Crystal & Symmetry & System & Method & Remark & Hole mass (harmonic mean over directions) [m_e] \\
\hline
AlRb$_3$F$_6$ & I4/mmm & using the Cs$_3$AlF$_6$ cell parameters & HSE & doubtful & 8.527 \\
Bi$_2$CaO$_6$ & P$\bar{3}$1m & (10$\bar{1}$0) in-plane biaxial strain of -0.5% & mBJ & - & 5.023 \\
PbH$_3$F$_2$NOS & P$\bar{1}$ & at 0.5 GPa & r²SCAN+rVV10+SOC & doubtful & 3.954 \\
MoAl$_6$O$_{12}$ & R$\bar{3}$ & - & r²SCAN+D3(BJ) & doubtful & 1.018 \\
Au$_3$CuRb$_4$O$_8$ & Cm & - & GGA-PBEsol & doubtful & 2.105 \\
Sr3V2O8 & C2 & - & LDA & doubtful & 2.646 \\
ordered Sc$_{0.25}$Al$_{0.75}$N & R3m & (11$\bar{2}$0) in-plane biaxial strain of -2.25% & AK13 & doubtful & 3.483 \\
CB$_4$Cl$_6$O & R3m & shear strain of +4.5% between the [0001] and [11$\bar{2}$0] directions & rev-vdW-DF2 & doubtful: the result may have an error that comes from the set-up or the analysis & 5.829 \\